Task: estimate the WC result for monoclinic InGa₃Al₂P₆ [Pm, #6] (remark: doubtful).
Answer: mean electron effective mass 0.30 m_e

Task: estimate the HSE06 result for cubic Ag₂O (biaxial ε_∥ = -1%, (001) plane).
Answer: calculated band gap 1.21 eV
Experimentally, unstrained Ag2O (Pn-3m) has a band gap of 1.46 eV.

Q: What does PBEsol give for orthorhombic ordered AuGaSe₀.₅Te₁.₅ [Pmm2, #25] (at p = 4.5 GPa)?
A: The lattice constant a is 3.938 Å, the lattice constant b is 5.575 Å, the lattice constant c is 7.856 Å, the density is 9.582 g/cm³ and the mean distance to the nearest neighbour is 2.740 Å.

Q: What does rSCAN give for trigonal TaW₂Mo₃N₆ [P3m1, #156] (+1.5% equibiaxial strain in (112̄0), other strain components zero)?
A: The density of states within about 0.4 eV of the Fermi level is 0.678 states/eV per atom.

Task: estimate the LDA result for cubic RuCu₃ [Fm3̄m, #225].
Answer: net magnetic moment 0.27 μB/atom

Q: What does CHGNet 0.3.0 (machine-learned potential) give for MnSi2 [I4/mcm] (remark: without LO-TO splitting)?
A: The highest zone-center phonon frequency is 250 cm-1.

Q: What does PBE+D3(BJ) give for monoclinic LiAgF₄ [P2₁/c, #14] (under uniaxial strain of +4.5% in the [100] direction, other dimensions fixed)?
A: The calculated band gap is 1.67 eV.

Task: estimate the PET-OMAD-S (machine-learned potential) result for Li2PdBr4 [P4/mmm].
Answer: lowest optical phonon at the zone centre (negative if imaginary) -118.5 cm⁻¹

Task: estimate the r²SCAN result for monoclinic TiWNb₃Ru₅ [Pm, #6].
Answer: volume 15.3 Å³/atom

Task: estimate the LDA result for hexagonal B₂NP [P6̄m2, #187].
Answer: elastic constant C44 9.92 GPa and Poisson's ratio (Hill average) 0.276

Task: estimate the PBEsol result for orthorhombic ordered Hf₀.₅Ti₀.₅Ge [Pmma, #51] (+3.6% equibiaxial strain in (001), other strain components zero).
Answer: mean distance to the nearest neighbour 2.772 Å, shortest distance from Ge to its first shell of neighbours 2.772 Å and longest distance from Ge to its first shell of neighbours 3.135 Å

Task: estimate the PBE result for Hg3P2 [Pn-3m].
Answer: density 8.529 g/cm³, mean distance to the nearest neighbour 2.758 Å, lattice constant a 6.370 Å and mean distance from the P site to its 6 nearest neighbours 2.758 Å

Task: estimate the PBEsol result for Y2PbZrO6 [R32].
Answer: lattice constant a 5.904 Å, lattice constant c 14.52 Å, density 6.501 g/cm³ and mean distance to the nearest neighbour 2.105 Å

Task: estimate the PET-OMat-S (machine-learned potential) result for AlNbC2 [P-6] (remark: without LO-TO splitting).
Answer: highest zone-center phonon frequency 654 cm-1

Task: estimate the PBEsol result for trigonal NbWCrN₃ [P3m1, #156] (remark: not the ground state; doubtful).
Answer: density of states within about 0.2 eV of the Fermi level 0.588 states/eV per atom

Task: estimate the PBE result for tetragonal MoCoNiSi₆ [I4mm, #107] (biaxial ε_∥ = +3%, (001) plane).
Answer: strain normal to the (001) plane -2.741 %

Q: What does PBEsol give for TiTaGe2 [Pmm2] (-1% biaxial strain in the (100) plane) (remark: doubtful)?
A: The energy relative to the unstrained cell is 2.361 meV/atom.

Q: What does rSCAN give for orthorhombic ordered MgZr₀.₅Ti₀.₅O₃ [Amm2, #38] (remark: doubtful)?
A: The hole mass (harmonic mean over directions) is 1.628 m_e.

Q: What does PBE give for Sc2GaAlN4 [R3m] (at 3 GPa)?
A: The change in volume is -1.383 %.

Q: What does vdW-DF2 give for rock-salt TcN?
A: The density of states within about 0.2 eV of the Fermi level is 1.255 states/eV per atom, the mean Fermi velocity is 3.178 10⁵ m/s and the energy relative to the NiAs type structure is 348.2 meV/atom.

Task: estimate the revTPSS result for Fe3NiB2 [Fmm2].
Answer: density of states within about 0.2 eV of the Fermi level 0.581 states/eV per atom, spin polarisation near the Fermi level -13.24 % and largest spin moment on one atom 2.137 μB

Q: What does PBEsol give for orthorhombic ordered Sc₀.₇₅In₀.₂₅N [Cmmm, #65]?
A: The volume is 11.5 Å³/atom.

Q: What does MACE-MPA-0 (machine-learned potential) give for Ba2Au3Sc3O8 [R32]?
A: The formation energy is -1.97 eV/atom.

Task: estimate the TPSS result for MgCuSnGeO6 [R3].
Answer: density of states within about 0.2 eV of the Fermi level 0.409 states/eV per atom, spin polarisation near the Fermi level -100 % and largest spin moment on one atom 0.646 μB